Computed values

BaAuSn (space group P63/mmc), (11-20) surface, 4.7 Å film
functional: rev-vdW-DF2
density of states within about 0.2 eV of the Fermi energy: 1.175 states/eV per atom

Y6UO12 (space group R-3), S substituting for O (4-fold site), 1 in 24
functional: hybrid DFT (HSE06)
remark: doubtful: it includes the strain energy of another functional's geometry
substitution energy E_sub: 4.15 eV

Sr₃ZnIn (001) surface (space group No. 63), 8.5 Å thick layer
functional: r2SCAN+D3(BJ)-ATM+SOC
vacuum work function: 2.93 eV

FeCo₄Ni₈ (space group No. 12)
functional: PBEsol+SOC
density of states within about 0.4 eV of the Fermi energy: 1.155 states/eV per atom
largest local magnetic moment (spin contribution): 2.607 μB
max. abs. orbital moment on a single atom: 0.069 μB

LaPtAlO₆ (space group No. 149)
functional: DFT (r2SCAN)
density of states within about 0.4 eV of the Fermi energy: 0.650 states/eV per atom

L21 MnCo₂Sn, point defect Fe(Co), 1 of 16 replaced
functional: DFT (PBEsol)
density of states within about 0.4 eV of the Fermi energy: 0.523 states/eV per atom
net spin magnetization integrated over the cell: 39.27 μB
largest local magnetic moment (spin contribution): 3.140 μB

Na₂AgAsS₄ (space group No. 82)
functional: TASK
hole effective mass (harmonic mean over directions): 1.239 mₑ

TiTaNbRu3 (space group P4mm), (110) surface, 8.6 Å film
functional: HSE03
remark: doubtful: it includes the strain energy of another functional's geometry
specific surface energy: 2.60 J/m²

TeBr₄ (tellurium tetrabromide) (space group No. 2), neutral point defect V(Te), cell size N_atoms = 30
functional: DFT-LDA
calculated widest DOS gap near the Fermi level EF: 1.280 eV
calculated energy gap between occupied and unoccupied states: 1.280 eV

Ti₅Mn₄Co (space group No. 123)
functional: BLYP
net magnetic moment μ: 0.21 μB/atom

Fr2Zn2Te3 (space group C2/m), (010) surface, 8.9 Å film
functional: hybrid DFT (HSE06)
⟨dNN⟩: 2.955 Å
distance between the top and bottom atomic planes of the slab: 8.211 Å
shortest interatomic contact: 2.594 Å

Sn5Ge10Si (space group P3m1), neutral Sn interstitial, 48-atom cell, from the pure elements
functional: GAM
remark: doubtful: it includes the strain energy of another functional's geometry
E_f: 1.88 eV